First-principles data

In2ZnTeSe3 in No. 1; r²SCAN+rVV10; Pugh's ratio B/G: 1.92; longitudinal speed of sound: 3.35 km/s; transverse sound velocity: 1.86 km/s; average sound velocity: 2.07 km/s; Debye temp.: 202 K; minimum lattice contribution to the thermal conductivity: 0.42 W/m-K
LaMnO3 in P63/mmc; HSE06; calculated smallest direct gap: 0.97 eV
Rb3InBr4 in I4/mmm; r²SCAN+rVV10; calculated smallest direct gap: 2.87 eV
MgThAsN in No. 166; r2SCAN; m_e* in the ab plane: 0.62 m_e; electron effective mass along [001]: 0.38 m_e
La4IrAu in P21/m, 193Ir Mössbauer spectrum; r2SCAN; iridium isomer shift referenced to metallic iridium: 2.90 mm/s
RuIrF6 in P312; r2SCAN; max. atomic-sphere spin moment m_s: 0.62 μB
Ga3CuY2 in No. 156; r2SCAN; number of electrons in occupied 4d states per Y atom: 2.1; Y 4d-band center vs. E_F (occupied states): -2.47 eV; number of electrons in occupied 3d states per Cu atom: 9.7; Cu 3d-band center vs. E_F (occupied states): -3.25 eV; number of electrons in occupied 4s states per Ga atom: 1.1; Ga 4s-band center vs. E_F (occupied states): -6.88 eV
ZnAu14Cr in No. 38; r2SCAN; 3d-projected local density of states at the Fermi level per eV per chromium atom: 0.37; 5d-projected local density of states at the Fermi level per eV per gold atom: 0.091; 3d-projected local density of states at the Fermi level per eV per zinc atom: 0.005
Rb5AsS4Cl2 in Amm2; HSE06; calculated smallest direct gap: 3.38 eV; calculated SOC-corrected band gap: 3.38 eV
AuPd2V in No. 47; r2SCAN; magnetic moment: 0.0 μ_B/atom
PdCs2As2 in No. 63; r²SCAN+rVV10 shifted to the HSE06 gap; real part of the refractive index for E ∥ a at 589 nm: 3.08; b-axis refractive index at 589 nm: 4.15; n (E ∥ c, λ = 589 nm): 4.83
AlGaCuZr in No. 47; r2SCAN; atomic volume: 16 Å3/atom